First-principles data

When Ga5 Si1 Sr5 in P-6m2 is calculated with r2SCAN, the field gradient Vzz (Si) is -0.42 ×10²¹ V/m² and the field gradient's asymmetry (Si) is 0.00. We ran r2SCAN on Au2 Ba2 P1 Sn1 in P-6m2 and found that its elastic constant (C11) is 103 GPa, its elastic constant (C12) is 59.3 GPa, its elastic constant (C13) is 28.0 GPa, its elastic constant (C33) is 71.2 GPa and its elastic constant (C44) is 25.3 GPa. When F6 In1 Sb1 V1 in P3 is calculated with HSE06, the calculated least direct gap is 2.85 eV and the calculated band gap with spin-orbit coupling is 2.57 eV. We ran HSE06 on Cu3Fe4AmO12 in Im-3 and found that its calculated least direct gap is 1.21 eV. We ran r2SCAN on Mg5 Rh2 in P63/mmc and found that its bulk modulus is 77 GPa. We ran r2SCAN on Al2 Cu2 Mg1 Pd2 Ti1 in P-4m2 and found that its unscreened plasma energy of free electrons is 4.44 eV, its least unscreened plasma energy over polarisations is 4.11 eV, its lowest plasmon is 15.05 eV, its sunlight absorbed by an opaque piece is 43 %, its daylight through a 10 nm film is 25 % and its width of hyperbolic range is 0.00 eV. When Al1 Ga2 Ta1 in I-4m2 is calculated with r2SCAN, the volume is 16 Å³ per atom. When Lu3 Pd1 Ru2 in P4/mmm is calculated with r2SCAN, the width of hyperbolic range is 0.00 eV and the mean interband ε2 from 800 to 2500 nm is 30.